Crystal & Symmetry & System & Functional & Remark & Result \\
\hline
4H-carborundum & - & substitutional S on the C site adjacent to substitutional Mg on the Si site, 4H polytype, charge 0, on the Si site with 4 C at 1.88 to 1.89 Å and the C site with 4 Si at 1.89 Å, atom: C with 3 Si at 1.81 to 1.83 Å and 1 Mg at 2.03 Å, 2.0 Å from the defect & DFT-r2SCAN & - & Bader charge of C (ground state) -2.75 e; change in the Bader charge of C (from the perfect crystal) -0.02 e \\
H_i near the a-Al$_2$O$_3$/1L-MoS$_2$ interface & - & 5.7 Å into the amorphous Al2O3 from interface 2, bonded to 1 O at charge +1, bonded to 2 Al at charge -1 & HSE06+D3(BJ) & one site in one model; one charge is only metastable; its depth differs with its charge; this method missed its lab check; includes rebonding & mass-weighted displacement ΔQ between the charge states (+1/0) 4.8 amu^½ Å \\
near-interfacial V_O in an amorphous Al$_2$O$_3$/SiO$_2$ bilayer, both layers amorphous & - & 0.5 Å into the amorphous Al2O3 from interface 2 & DFT-r2SCAN & one site in one model; shallow levels aren't counted; includes a wider rearrangement of the stack; a lower structure may be missing & stable charge with the Fermi level at the VBM of amorphous Al2O3 2 e \\
reaction 3 Al(N(CH3)2)3(g) + 2 NiCp(NO)(g) + 9/2 H2(g) → Ni2Al3(s) + 2 CpH(g) + 3 HN(CH3)2(g) + 6 CH3NCH2(g) + 2 NH3(g) + 2 H2O(g) & - & - & RPBE//rev-vdW-DF2 & this method missed its lab check, putting depositions too far uphill & electronic reaction energy -2.05 eV; reaction free energy with each gas at 1 bar (200 °C) -6.68 eV; reaction free energy with each gas at 1 bar (300 °C) -7.69 eV; reaction free energy with each gas at 1 bar (400 °C) -8.68 eV \\
C-type scandium(III) oxide & - & interstitial H atom adjacent to a vacancy on the Sc sublattice, charge 0, C1 symmetry, atom: the defect's H, with 1 O as neighbours & DFT-r2SCAN & - & on-site force constant (stiffest axis, with all other atoms held) 41.6 eV/Å²; on-site force constant (middle axis, with all other atoms held) 2.79 eV/Å²; on-site force constant (softest axis, with all other atoms held) 1.65 eV/Å²; harmonic zero-point energy with H less that with D 86 meV \\
Ga-Zn-O in the amorphous phase (Ga:Zn at. ratio 1:2) & - & Zn atom (bonded to 3 O; to 4 O without the defect; 1.61 Å from the defect) at an O vacancy (charge 0; the missing O was bonded to 1 Ga and 3 Zn; nearest metals Zn at 1.6 Å, Zn at 1.7 Å, Ga at 1.8 Å, Zn at 2.3 Å and Zn at 3.5 Å) & DFT-r2SCAN & not checked against measurements; a learned potential made the glass; with the core hole its sign may differ & initial-state Zn 1s binding-energy shift (relative to its element's mean in the defect-free film) 0.81 eV; initial-state Zn 1s binding-energy shift (relative to the same atom without the defect) 0.94 eV \\
pristine (001) facet of m-HfO$_2$ & - & C atom (bonded to 3 H and C; one of 2 alike) of intact adsorbed AlMe2(OiPr), coverage 0.95 per nm² & PBEsol ΔSCF on r2SCAN+rVV10 geometries & not checked against measurements; the surface is metastable, as it has a lower form; at best metastable, as a reacted form is lower; a bond of the surface opens & core-level C 1s binding-energy shift (relative to C bonded to 3 H and C in gaseous AlMe2(OiPr)) -0.21 eV \\
oxygen vacancy with an added hydrogen atom near the interface of monoclinic HfO$_2$(001) deposited on amorphous SiO$_2$ & - & 1.5 Å into the monoclinic HfO2 from interface 1 & DFT-HSE06 & one site in one model; the defect moves or rebonds away from this site; the passivant doesn't stay bonded at the defect; its depth differs with its charge; not checked against measurements & binding energy (positive if bound) relative to interstitial H 4.7 Å into the monoclinic HfO2 (Fermi level at the VBM of monoclinic HfO2) 0.13 eV; binding energy (positive if bound) relative to interstitial H 4.7 Å into the monoclinic HfO2 (Fermi level at mid-gap of monoclinic HfO2) 0.13 eV \\
Rh atom inserted into amorphous Zr$_2$Al$_2$O$_7$ & - & charge +3, Fermi level at mid-gap, mean over cells' lowest sites & DFT-r2SCAN & not checked against measurements; a learned potential made the glass & solution energy (against bulk Rh) 3.25 eV; solution energy (against a free Rh atom) -2.15 eV \\
hydroxylated α-Al2O3(0001), with 15.3 bridging OH per nm² & - & band of the antisymmetric C-H stretch of CH2 bonded to two C (mixed with the antisymmetric C-H stretch of CH2 bonded to C and Si; antisymmetric C-H stretch of CH3 bonded to C; one mode per cell) at the reacting site after the step O-H* + Si(nPr)Cl3 → O-Si(nPr)Cl2* + HCl, 1.4 nm² cell & r2SCAN+rVV10 & not checked against measurements; the product may have lower forms & infrared intensity (per cell, field normal to the surface) 13 km/mol \\
HfZrO4 & Pc & F on O's site, on the O site with 1 Hf + 2 Zr neighbours at a mean 2.11 Å, net spin 1 μB at charge 0 and 0 μB at charge -1 & DD-r2SCAN & - & transition level above valence band (0/-1) 5.81 eV; transition level below conduction band (0/-1) 0.52 eV \\
bixbyite indium sesquioxide & - & substitutional Mo on the In site, charge +1, spin 1, on the In site with 6 O at a mean 2.19 Å, about C2 symmetry, nucleus: In with 6 O at 2.13 to 2.26 Å, 3.38 Å from the atom with the most spin, mean of 2 alike & DD-PBE0 on HSE06 geometries & - & quadrupole coupling eQVzz/h of ¹¹⁵In 114 MHz; net spin on the atom (in its Voronoi cell) 0.009 electrons \\